Simulation summary

With HSE03, we obtain for HfSeS (P2/m) (remark: doubtful: it includes the strain energy of another functional's geometry) a ΔH_mix relative to HfS₂ (P3̄m1) and HfSe₂ (P3̄m1) of 2.707 meV atom⁻¹.
Calculations on the Ga(Mg) defect (site 2 of 3) in Mg₃Cd₃SeTe₅ (P3m1, no. 156) (1 in every 9 substituted) with GGA-PBEsol (remark: doubtful) yield a calculated widest DOS gap near the Fermi level E_F of 0.510 eV.
Calculations on ordered Sn₀.₅Si₀.₅O₂ (Pc, no. 7) with GGA-PBEsol yield a formation energy from the elements of -2.13 eV atom⁻¹.
With PBE+D3(BJ), we obtain for ordered InSe₀.₅S₀.₅ (R3m, no. 160) a minimum optical phonon frequency ω_min at the Γ point (imaginary modes negative) of 41.69 cm⁻¹.
With WC, we obtain for the neutral Ge(W) defect in WGeSi (I4mm, no. 107) (27-site supercell) (remark: doubtful: the average over energy may be far from the value at the Fermi level itself, and can even change the other way) a density of states within about 0.4 eV of the Fermi energy of 0.246 states/eV per atom.
Calculations on a sheet of CrGaS2Br2 (Pmm2) (2 layers) with rev-vdW-DF2 yield a mean nearest-neighbour distance of 2.453 Å, a thickness excluding van der Waals radii of 13.69 Å and an average layer spacing d_avg of 8.010 Å.
Calculations on ordered Ga₁.₅Al₀.₅NP (Cm, no. 8) with GGA-PBE yield a harmonic average of the effective mass of holes over crystal directions of 0.461 m0.
With r²SCAN+D4, we obtain for the (11-20) surface of LiCl (P63mc) (7.9 Å film) (remark: doubtful: it includes the strain energy of another functional's geometry) a surface energy per unit area of 0.29 J/m^2.
With r²SCAN, we obtain for the Li(Ag) defect in AgCu₅Sn₂ (Pmm2, no. 25) (1 in every 4 substituted) a lattice parameter along the a axis of 4.327 Å, a length of lattice vector b of 5.732 Å, a unit cell dimension c of 4.769 Å, an average distance from the dopant site to its 12 nearest neighbors of 2.826 Å and a relative variation of the volume per atom of -0.836 %.
With GGA-PBEsol, we obtain for a free-standing 2D crystal of ordered In₀.₇₅Ga₀.₂₅Se₀.₇₅S₀.₂₅ an alloy formation energy referenced to the corresponding In₃GaSe₄ and In₃GaS₄ sheets of 0.334 meV atom⁻¹.
Calculations on a neutral Te vacancy in BeTeO4 (I-4) (30-atom cell) with r²SCAN+D3(BJ) yield a total spin moment per cell of 2 μ_B and a largest on-site spin moment of 0.313 μ_B.
Calculations on ordered Hf₀.₅Zr₀.₅WN₂O₂ (Cm, no. 8) with GGA-PBEsol yield a ΔH_mix relative to ZrWN₂O₂ (C2/m) and HfWN₂O₂ (C2/m) of 0.553 meV atom⁻¹.
Calculations on Cu₂SeBr (R3m, no. 160) with PBE+D3 yield a density of states within about 0.4 eV of the Fermi energy of 0.544 states/eV per atom.
Calculations on the As(Te) defect (next to 3 Ge and 3 Sn) in Sn₂GeSeTe₂ (P3m1, no. 156) (1 in every 8 substituted) with GGA-PBEsol yield a substitutional energy of 0.52 eV.
Calculations on a (112̄0) slab of GaAlNAs (P3m1, no. 156) (7.1 Å thin film) with GGA-PBE yield a mean nearest-neighbour distance of 2.029 Å, a vertical distance between the film's topmost and bottommost nuclei of 6.742 Å and a shortest nearest-neighbor distance of 1.842 Å.
With GGA-PBEsol, we obtain for ordered Al₀.₆₂₅In₀.₃₇₅P₀.₂₅As₀.₂₅Sb₀.₅ (Cm, no. 8) a V/N of 27.0 Å^3/atom.